First-principles data

When a Ga atom (bonded to 4 O; 3.78 Å from the defect) (the lower in coupling of 2 such) at an O vacancy (charge 0; the missing O was bonded to 3 Ga; nearest metals Ga at 1.4 Å, Ga at 1.6 Å, Ga at 2.3 Å, Zn at 3.2 Å and Ga at 3.3 Å) in amorphous Ga-Zn-O with Ga:Zn = 2:1 is calculated with LAK on r2SCAN geometries (remark: such values missed their lab check; a learned potential made the glass), the C_Q(⁷¹Ga) is 19.1 MHz.
We ran PBE0-D3(BJ)//ωB97X-D3(BJ) on the reaction N2H4(g) → 2 NH2(g) (parent molecule: hydrazine) (remark: not checked against measurements) and found that its energy required to break the bond at T = 0 K is 2.71 eV.
We ran PBEsol on r2SCAN+rVV10 geometries on an m-Hf0.5Zr0.5O2 (010) slab in vacuum (P21/c, 6 cation layers) (Hf and Zr in alternate planes, with 2 HF taken up on each face per 27 Å² cell) (remark: not checked against measurements) and found that its surface energy per unit area (mean of both faces, relative to the crystal and free HF at 0 K) is -0.9 J/m2, its ΔE vs. bulk m-phase (P21/c) and free HF at 0 K is -237.8 meV per cation and its total-energy change on adsorption per HF added to the pristine slab (negative if stabilizing) is -1.871 eV.
We ran DFT-PBEsol on MgCuSn (F-43m, cubic) (r2SCAN structure) and found that its specific Sharvin conductance, (001) plane is 0.705 ×10¹⁵ S/m², its specific Sharvin conductance, (110) plane is 0.686 ×10¹⁵ S/m² and its specific Sharvin conductance, (111) plane is 0.712 ×10¹⁵ S/m².
When the dissociation of adsorbed CH3CH2OH into adsorbed CH2CH2OH and H on F-precovered Ir(111) (11.6 F atoms per nm²) (1.03 nm² cell) is calculated with RPBE//rev-vdW-DF2, the reaction barrier measured from the adsorbed reactant is 0.75 eV, the activation barrier for the back reaction starting from separately adsorbed products is 0.55 eV and the ΔΔE_TS (covered − clean, each vs. gas phase) is -1.01 eV.
We ran HSE06 on r2SCAN geometries on an O atom (bonded to 1 In and 2 Ga; 2.59 Å from the defect) at interstitial H (charge -1; as a hydroxyl; nearest metals Ga at 2.4 Å, Ga at 2.5 Å, Ga at 2.5 Å, Ga at 2.7 Å and In at 3.3 Å) in amorphous 1:3:2 indium-gallium-zinc oxide (remark: such values missed their lab check; a learned potential made the glass; it may ionize in a larger cell; metals trap two of the electrons, and in HSE06 such forms are almost never as stable as charge +1) and found that its ¹⁷O C_Q is 5.42 MHz.
When Zr(OEt)4 adsorbed on α-cristobalite SiO2(101) with 4.9 single silanols per nm² (coverage 0.61 per nm², intact) is calculated with r2SCAN+rVV10, the shortest adsorbate–surface Zr–O distance is 2.43 Å, the shortest donor-H-to-acceptor distance in O-H···O hydrogen bonds from the surface is 1.61 Å, the largest adsorption-induced change in Zr-O bond length is 0.121 Å and the largest adsorption-induced change in C-O bond length is 0.033 Å.
We ran transition-state theory on r2SCAN+rVV10 on tetrakis(dimethylamido)hafnium adsorbed on a full inhibitor layer of aniline (bound by aniline → C6H6N* + ½ H2; 2.6 per nm²) on bare Mo(110) (1.54 nm² cell) (remark: not checked against measurements; with estimated vibrations) and found that its activation energy for molecular desorption from the Arrhenius equation at 250 °C is 0.78 eV, its log10 of the attempt frequency for molecular desorption in s⁻¹ at 250 °C is 19.1, its base-10 logarithm of the rate constant for desorption of the intact molecule in s⁻¹ at 150 °C is 9.8, its base-10 logarithm of the rate constant for desorption of the intact molecule in s⁻¹ at 250 °C is 11.6 and its base-10 logarithm of the rate constant for desorption of the intact molecule in s⁻¹ at 350 °C is 12.8.
When slip by 1/2[1-10] on the (111) plane in ZnSe (F-43m, cubic) (in the shuffle set) is calculated with HSE06 on r2SCAN geometries (remark: not checked against measurements), the unstable stacking energy, atoms relaxed only perpendicular to the fault plane is 840 mJ/m².
When a two-atom system of uncharged Kr and Pb in free space (lowest electronic state found, spin-unrestricted) is calculated with scalar-relativistic r2SCAN, the expectation value of the S² operator with the atoms 1.4 Å apart is 2.01, the expectation value of the S² operator with the atoms 1.5 Å apart is 2.01, the expectation value of the S² operator with the atoms 1.6 Å apart is 2.01, the expectation value of the S² operator with the atoms 1.8 Å apart is 2.01, the expectation value of the S² operator with the atoms 2 Å apart is 2.01 and the expectation value of the S² operator with the atoms 2.2 Å apart is 2.01.
We ran hybrid DFT (HSE06) on a W interstitial defect in 4H-SiC (4H polytype, charge +3, spin 1/2, about Cs symmetry, nucleus: Si with 4 C at 1.83 to 1.99 Å and 1 W at 2.50 Å, 2.5 Å from the atom with the most spin, mean of 2 alike) (remark: the isotropic part lacks core polarization) and found that its isotropic HFCC of ²⁹Si is 13.8 MHz and its ²⁹Si anisotropic HFCC A_aniso (A∥ = A_iso + 2A_aniso) is -1.15 MHz.
We ran rev-vdW-DF2 on dissociation of adsorbed CH2NH2 into CH2NH* and H* on Al-terminated Al3Ta(110) and found that its N-H bond length in the transition state (breaking bond) is 1.53 Å, its ν‡ (magnitude of the imaginary frequency, fixed slab) is 1143 1/cm, its net adsorbate charge at the transition state from Bader analysis is -1.44 e and its ZPVE correction to the forward barrier height is -0.23 eV.
When diffusion of the Ag_W-V_W complex in bcc W (path: the lowest for long-range travel) is calculated with DFT-PBEsol (remark: this method missed its lab check), the lowest principal value of the migration dipole tensor, P_saddle − ⟨P_ground⟩ with the ground state averaged over its orientations (positive when it dilates the lattice) is -3.6 eV, the second-largest eigenvalue of the migration dipole tensor P_sad − ⟨Pgs⟩, ground state averaged over its orientations, positive sign for dilation is 2.7 eV and the largest principal value of the saddle-point elastic dipole tensor relative to the orientationally averaged ground-state dipole tensor (positive for lattice expansion) is 5.9 eV.
We ran rev-vdW-DF2//r2SCAN+rVV10 on the removal of one surface atom as SiI(g) on Si(111), with one H on each top Si atom, after replacing 2.6 H per nm² by I (1.15 nm² cell) (remark: not checked against measurements; an upper bound) and found that its minimum removal energy over the sites sampled, any ligands coming from the surface is 5.91 eV.
When an O atom (neighbours Ga at 1.82 Å (which has 4 O), Zn at 1.94 Å (4 O), In at 2.07 Å (4 O); 3.28 Å from the defect) at an O vacancy (charge +1; the missing O was bonded to 2 In and 1 Ga; nearest metals Ga at 1.9 Å, In at 1.9 Å, In at 2.5 Å, Zn at 3.2 Å and In at 3.5 Å) in InGaZnO4 (amorphous, low density, 5.53 g/cm³) is calculated with DFT (r2SCAN) (remark: not checked against measurements; a learned potential made the glass; this form is never the stable one in HSE06), the contact hyperfine parameter for O-17 is -31.5 MHz, the ¹⁷O hyperfine principal value (smallest in magnitude) is -22.4 MHz, the intermediate-magnitude ¹⁷O A-tensor principal component is -22.5 MHz and the ¹⁷O hyperfine coupling Azz (largest-magnitude principal value) is -49.6 MHz.
We ran HSE06 on r2SCAN geometries on an O atom (bonded to 4 Zn; 2.65 Å from the defect) at an O vacancy holding one H (charge -1; as H on metal; the missing O was bonded to 1 In and 3 Zn; nearest metals In at 1.9 Å, Zn at 1.9 Å, Zn at 2.3 Å, Zn at 2.4 Å and Zn at 3.6 Å) in amorphous In-Zn-O with In:Zn = 1:2 (remark: such values missed their lab check; a learned potential made the glass; it may ionize in a larger cell; metals trap two of the electrons, and in HSE06 such forms are almost never as stable as charge +1) and found that its ¹⁷O C_Q is -2.48 MHz.
When the V_Al–N complex in RuAl (Pm-3m, cubic) is calculated with r2SCAN+rVV10 on rescaled r2SCAN geometries (remark: not checked against measurements; the lone vacancy reconstructs, with one Ru atom moved from its own site to a site of Al), the log₁₀ cv for 50% N trapping at 100 °C (cv in vacancies per host atom) is -7.2, the log₁₀ cv for 50% N trapping at 400 °C (cv in vacancies per host atom) is -4.1 and the log₁₀ cv for 50% N trapping at 800 °C (cv in vacancies per host atom) is -2.7.
We ran DFT (r2SCAN) on the fcc Ag(111) / fcc Ir(111) junction (listed from the bottom up, matched at 12:13 surface cells, strained by up to 1.3%, each crystal's close-packed rows turned from the last one's by 16°) (remark: an idealized interface) and found that its net Bader charge per unit area of the lower Ag is 1.0 e/nm² and its areal Bader charge density of the top Ir is -1.0 e/nm².
When ScNi4Sn (F-43m, cubic) is calculated with r2SCAN + Boltzmann transport with electron-phonon scattering (remark: this method missed its lab check), the electron-phonon resistivity ρe-ph at T = 295 K is 50.3 micro-ohm cm and the electron mean free path at 295 K, ρλ/ρph is 2.96 nm.
When an isolated pair of neutral Co and W atoms (lowest electronic state found, classical scattering by the repulsive part of the potential, W striking Co at rest, by laboratory energy) is calculated with scalar-relativistic r2SCAN (remark: not checked against measurements), the Sn at 412 eV is 590 eV Å², the Sn at 1236 eV is 1180 eV Å², the Sn at 4119 eV is 2340 eV Å² and the Sn at 12358 eV is 3940 eV Å².
We ran DD-RSH-CAM on Hf-site Cr in CdI2-type HfS2 (remark: this charge state isn't settled) and found that its nearest-neighbour Cr–S distance, charge state 0 is 2.45 Å, its displacement of Cr from the lattice site in charge state 0 is 0.00 Å, its nearest-neighbour Cr–S distance, charge state -1 is 2.46 Å and its displacement of Cr from the lattice site in charge state -1 is 0.00 Å.
When a free-standing brookite TiO2 nanosheet with (001) faces and 6 cation layers (indexed on a 9.2 × 5.4 × 5.1 Å cell, with 2 × (O replaced by NH) on each face per 50 Å² cell) is calculated with PBEsol on r2SCAN+rVV10 geometries (remark: not checked against measurements), the surface energy per unit area (mean of both faces, relative to the crystal and free NH3 and H2O at 0 K) is 1.6 J/m2 and the energy of reaction of the bare film with NH3 to release H2O, per O replaced by NH (exothermic if negative) is 0.888 eV.
We ran rev-vdW-DF2 on interstitial F in the Cu(111) subsurface (the most weakly bound atom of an adsorbed layer of 9.9 F atoms/nm² (5 per cell), with the others left on the surface, most stable site 2.15 to 4.3 Å deep) (remark: a host atom moved far off its site; metastable, as a structure with a displaced host atom lies lower) and found that its vibrational wavenumber of F in the frozen host (lowest of its three modes) is 173 1/cm, its F vibrational frequency (second highest of three modes, frozen lattice) is 204 1/cm and its frequency ν of the stiffest of the three localized F modes with the host held fixed is 336 1/cm.
We ran HSE06 + Boltzmann transport with a constant mean free path on Ni5Sb2 (C2/m) (r2SCAN structure, axes b < c < a) (remark: not checked against measurements) and found that its transverse orbital magnetoresistance ratio averaged over three axes for field times mean free path of 100 T nm is 3.9 %, its transverse orbital magnetoresistance ratio averaged over three axes for field times mean free path of 1000 T nm is 75 %, its orbital LMR at B × MFP = 100 T nm (mean of three axes) is 2.2 % and its orbital LMR at B × MFP = 1000 T nm (mean of three axes) is 33 %.
When the aqueous cleavage of the Si-N bond of Si(NHSiH3)2F-NHSiH3 (a cluster model of silicon nitride) by HF with acetic acid (3 further explicit waters, etchant at 1 mol/L, its parts already together, an alternative to the lowest path found, associative path) is calculated with ωB97M-V/SMD//B3LYP-D4 (remark: this method missed its lab check; ωB97M-V's Si-N barriers are far below those from measured etch rates), the Gibbs free energy barrier at 25 °C (largest rise from the reactants or any preceding minimum) is 46.5 kJ mol⁻¹.
When Pb at the Σ7 (321)[-111] symmetric tilt grain boundary in fcc Au (substituting for Au 1.4 Å from the boundary plane, one solute atom per 0.95 nm²) is calculated with DFT (r2SCAN) (remark: this method missed its lab check), the dopant or impurity segregation energy, bulk Au substitutional site as zero (negative if trapped) is -0.63 eV.
We ran r2SCAN+rVV10 on the reaction Si-O + HF → Si-F + H-O of one molecule with one Si-O bond in carbon-doped oxide (SiCOH) with two CH3 for every three Si (amorphous Si27C18O45H54 model) (at one 1.64 Å bond picked for a low product, with the attacked Si bonded to 3 O and 1 C, and the leaving O to 2 Si at an angle of 134° to the bond, with the molecule beside it, before it reacts) (remark: the glass is a bond-switching model) and found that its Si–O distance for the scissile bond (attacked to departing atom) is 1.66 Å, its Si–F distance (attacked atom to the molecule's F) is 3.62 Å, its distance between the F of the molecule and the transferred H is 0.95 Å and its O···H distance (leaving atom to transferred atom) is 1.63 Å.
When Pu2C3-type La2C3 (r2SCAN structure) is calculated with r2SCAN + Boltzmann transport with a constant mean free path (remark: this method missed its lab check; the bands' parts of the mean Hall coefficient nearly cancel, so unequal scattering could change even its sign), the ordinary RH at 295 K (low-field limit, negative if electron-like) is -3.14 ×10⁻¹⁰ m³/C.
When isolated tungsten adatom on an unsupported 2H-WSe2 monolayer is calculated with r2SCAN+rVV10 (remark: the same atoms are lower as another defect; not checked against measurements), the neutral defect formation energy referenced to bcc W is 6.44 eV, the formation energy of the neutral defect under W-rich conditions is 6.44 eV and the formation energy of the neutral defect under Se-rich conditions is 8.07 eV.
When La-doped layered hexagonal Al0.75Sc0.25N (8.33% of cation sites, layers held flat) (clamped to the wurtzite phase's (0001) plane at -2% biaxial strain, one quasi-random Al32Sc12La4N48 cell) is calculated with r2SCAN+rVV10, the effective coordination number of aluminum is 3.3, the mean bond length of aluminum atoms is 1.817 Å, the effective coordination number of lanthanum is 3.8, the mean bond length of lanthanum atoms is 2.250 Å, the effective coordination number of scandium is 3.8 and the mean bond length of scandium atoms is 2.022 Å.
We ran DFT (r2SCAN) on interstitial Ti in alpha-AlF3 (R-3c) (remark: the guest may have taken a host atom's site; may be far off, from a poor partition) and found that its titanium Bader net charge at a total defect charge of +4 is 2.57 e.
We ran optB88-vdW//rev-vdW-DF2 on the reaction Al(N(CH3)2)(EtCp)* → Al(EtCp)* + N(CH3)2* on Al/Ni-terminated NiAl(110) (remark: the same calculation in rev-vdW-DF2 missed its lab check) and found that its reaction barrier measured from the adsorbed reactant is 0.70 eV.